DFT results

Crystal  Symmetry  System  Method  Result
RhIr4Cd2SiB2  P4/mbm  -  r2SCAN meta-GGA  net magnetization 0.00 Bohr magnetons per atom
monoclinic RhTm₂Ge₂ (201̄)  C2/m, No. 12  -  r2SCAN meta-GGA  specific surface energy 1.11 J/m^2
InGaO3  R-3  -  r2SCAN meta-GGA  net magnetization 0.00 Bohr magnetons per atom
rhombohedral WTiC₂  R3̄m, No. 166  Cu at infinite dilution  r2SCAN meta-GGA  dissolution energy of copper 2.45 eV; ΔH_sol(Cu) at saturation 2.45 eV; Cu-induced volume change per dopant atom 8.5 Å³; excess of the dissolution enthalpy at saturation over its element-referenced value 0.00 eV